clean m-HfO2(-111), F atom (bonded to Hf of the surface) of reacted ClF3 (split into ClF (on O) and 2 × F (on Hf)), adsorbate coverage of 0.76 per nm² by r2SCAN+rVV10 (remark: other products may be lower) => fluorine–hafnium bond distance to the surface 1.99 Å, height relative to the topmost heavy atom of the surface before adsorption 0.7 Å